DFT results

gas-phase reaction MoCpMe(CO)3 + NH3 → MoMe(NH2)(CO)3 + CpH by PBE0-D3(BJ) → magnitude of the transition state's imaginary frequency 891 cm-1, N-H distance in the transition state (breaking bond) 1.542 Å, Mo-C distance in the transition state (breaking bond) 3.486 Å, C-H distance in the transition state (forming bond) 1.254 Å, Mo-N distance in the transition state (forming bond) 2.111 Å
gas-phase reaction SiMe(NMe2)3 + H2O → SiMe(NMe2)2(OH) + HNMe2 by PBE0-D3(BJ) → magnitude of the transition state's imaginary frequency 675 cm-1, O-H distance in the transition state (breaking bond) 1.313 Å, Si-N distance in the transition state (breaking bond) 1.898 Å, N-H distance in the transition state (forming bond) 1.166 Å, Si-O distance in the transition state (forming bond) 2.247 Å
gas-phase reaction BiBr3 + H2O → BiBr2(OH) + HBr by ωB97M-V → magnitude of the transition state's imaginary frequency 453 cm-1, O-H distance in the transition state (breaking bond) 1.404 Å, Bi-Br distance in the transition state (breaking bond) 3.306 Å, Br-H distance in the transition state (forming bond) 1.561 Å, Bi-O distance in the transition state (forming bond) 2.117 Å
gas-phase reaction InH2(NEtMe) → InH3 + MeN=CHMe by PBE0-D3(BJ) → magnitude of the transition state's imaginary frequency 781 cm-1, C-H distance in the transition state (breaking bond) 1.657 Å, In-N distance in the transition state (breaking bond) 2.275 Å, In-H distance in the transition state (forming bond) 1.900 Å
gas-phase reaction Zn(C2H5)Br → ZnHBr + C2H4 by PBE0-D3(BJ) → magnitude of the transition state's imaginary frequency 842 cm-1, C-H distance in the transition state (breaking bond) 1.679 Å, Zn-C distance in the transition state (breaking bond) 2.066 Å, Zn-H distance in the transition state (forming bond) 1.663 Å
gas-phase reaction ZnHEt → ZnH2 + C2H4 by PBE0-D3(BJ) → magnitude of the transition state's imaginary frequency 831 cm-1, C-H distance in the transition state (breaking bond) 1.677 Å, Zn-C distance in the transition state (breaking bond) 2.091 Å, Zn-H distance in the transition state (forming bond) 1.657 Å
gas-phase reaction Sn(OtBu)4 + H2S → Sn(OtBu)3(SH) + tBuOH by PBE0-D3(BJ) → magnitude of the transition state's imaginary frequency 624 cm-1, S-H distance in the transition state (breaking bond) 1.517 Å, Sn-O distance in the transition state (breaking bond) 2.042 Å, O-H distance in the transition state (forming bond) 1.338 Å, Sn-S distance in the transition state (forming bond) 2.869 Å
gas-phase reaction BH2(vinyl) → BH + C2H4 by PBE0-D3(BJ) → magnitude of the transition state's imaginary frequency 1011 cm-1, B-H distance in the transition state (breaking bond) 1.258 Å, B-C distance in the transition state (breaking bond) 1.449 Å, C-H distance in the transition state (forming bond) 1.822 Å
gas-phase reaction Mo(OiPr)6 → MoH(OiPr)5 + Me2CO by PBE0-D3(BJ) → magnitude of the transition state's imaginary frequency 196 cm-1, C-H distance in the transition state (breaking bond) 1.811 Å, Mo-O distance in the transition state (breaking bond) 2.479 Å, Mo-H distance in the transition state (forming bond) 1.708 Å
gas-phase reaction Rh(hfac)(chd) + H2 → RhH(chd) + Hhfac, chd: 1,3-cyclohexadiene, hfac: hexafluoroacetylacetonato by PBE0-D3(BJ) → magnitude of the transition state's imaginary frequency 982 cm-1, H-H distance in the transition state (breaking bond) 1.063 Å, Rh-O distance in the transition state (breaking bond) 3.034 Å, O-H distance in the transition state (forming bond) 1.223 Å, Rh-H distance in the transition state (forming bond) 1.655 Å
gas-phase reaction GeCl3(NiPr2) → GeHCl3 + iPrN=CMe2 by PBE0-D3(BJ) → magnitude of the transition state's imaginary frequency 783 cm-1, C-H distance in the transition state (breaking bond) 1.779 Å, Ge-N distance in the transition state (breaking bond) 1.923 Å, Ge-H distance in the transition state (forming bond) 1.687 Å
gas-phase reaction GeH3(OMe) → GeH2 + MeOH by PBE0-D3(BJ) → magnitude of the transition state's imaginary frequency 1469 cm-1, Ge-H distance in the transition state (breaking bond) 1.611 Å, Ge-O distance in the transition state (breaking bond) 2.000 Å, O-H distance in the transition state (forming bond) 1.379 Å
gas-phase reaction SnH3(OMe) → SnH2 + MeOH by PBE0-D3(BJ) → magnitude of the transition state's imaginary frequency 1358 cm-1, Sn-H distance in the transition state (breaking bond) 1.764 Å, Sn-O distance in the transition state (breaking bond) 2.156 Å, O-H distance in the transition state (forming bond) 1.487 Å
gas-phase reaction Zr(NMe2)(OMe)3 → ZrH(OMe)3 + MeN=CH2 by PBE0-D3(BJ) → magnitude of the transition state's imaginary frequency 184 cm-1, C-H distance in the transition state (breaking bond) 1.975 Å, Zr-N distance in the transition state (breaking bond) 2.436 Å, Zr-H distance in the transition state (forming bond) 1.947 Å
gas-phase reaction InH2(NiPr2) → InH + HNiPr2 by PBE0-D3(BJ) → magnitude of the transition state's imaginary frequency 1242 cm-1, In-H distance in the transition state (breaking bond) 1.764 Å, In-N distance in the transition state (breaking bond) 2.266 Å, N-H distance in the transition state (forming bond) 1.707 Å
the gas-phase reaction Ir(iPr-amd)(chd) + H2 → IrH(chd) + HiPr-amd, chd: 1,3-cyclohexadiene, iPr-amd: N,N'-diisopropylacetamidinato by PBE0-D3(BJ) → magnitude of the transition state's imaginary frequency 1170 cm-1, H-H distance in the transition state (breaking bond) 1.100 Å, Ir-N distance in the transition state (breaking bond) 2.259 Å, N-H distance in the transition state (forming bond) 1.330 Å, Ir-H distance in the transition state (forming bond) 1.728 Å
gas-phase reaction GaMe2(iBu) → GaHMe2 + Me2C=CH2 by PBE0-D3(BJ) → magnitude of the transition state's imaginary frequency 688 cm-1, C-H distance in the transition state (breaking bond) 1.698 Å, Ga-C distance in the transition state (breaking bond) 2.140 Å, Ga-H distance in the transition state (forming bond) 1.671 Å
gas-phase reaction Sb(NMe2)3 → SbH(NMe2)2 + MeN=CH2 by PBE0-D3(BJ) → magnitude of the transition state's imaginary frequency 188 cm-1, C-H distance in the transition state (breaking bond) 1.269 Å, Sb-N distance in the transition state (breaking bond) 2.726 Å, Sb-H distance in the transition state (forming bond) 2.058 Å
gas-phase reaction Mo((CH3)3CN)2Cl2 → Mo((CH3)3CN)(NH)Cl2 + CH3C(CH2)CH3 by PBE0-D3(BJ) → magnitude of the transition state's imaginary frequency 437 cm-1, C-H distance in the transition state (breaking bond) 1.154 Å, C-N distance in the transition state (breaking bond) 2.729 Å, N-H distance in the transition state (forming bond) 1.787 Å
gas-phase reaction BCl2(StBu) → BCl2(SH) + Me2C=CH2 by PBE0-D3(BJ) → magnitude of the transition state's imaginary frequency 534 cm-1, C-H distance in the transition state (breaking bond) 1.166 Å, S-C distance in the transition state (breaking bond) 2.967 Å, S-H distance in the transition state (forming bond) 2.081 Å
the gas-phase reaction Hf(NMe2)(OMe)3 → HfH(OMe)3 + MeN=CH2 by PBE0-D3(BJ) → magnitude of the transition state's imaginary frequency 210 cm-1, C-H distance in the transition state (breaking bond) 1.911 Å, Hf-N distance in the transition state (breaking bond) 2.388 Å, Hf-H distance in the transition state (forming bond) 1.936 Å
gas-phase reaction cyclo[C(CH2CH3)(SiH3)CHCHCHCH] → cyclo[C(CHCH3)CHCHCHCH] + SiH4 by PBE0-D3(BJ) → magnitude of the transition state's imaginary frequency 813 cm-1, C-H distance in the transition state (breaking bond) 1.359 Å, Si-C distance in the transition state (breaking bond) 2.498 Å, Si-H distance in the transition state (forming bond) 1.62 Å
gas-phase reaction Al(OEt)3 → Al(OH)(OEt)2 + C2H4 by PBE0-D3(BJ) → magnitude of the transition state's imaginary frequency 1944 cm-1, C-H distance in the transition state (breaking bond) 1.401 Å, O-C distance in the transition state (breaking bond) 1.874 Å, O-H distance in the transition state (forming bond) 1.252 Å
the gas-phase reaction MoO2Cl2 + SiH4 → MoO2HCl + SiH3Cl by PBE0-D3(BJ) → magnitude of the transition state's imaginary frequency 292 cm-1, Si-H distance in the transition state (breaking bond) 1.686 Å, Mo-Cl distance in the transition state (breaking bond) 2.492 Å, Mo-H distance in the transition state (forming bond) 1.813 Å, Cl-Si distance in the transition state (forming bond) 2.379 Å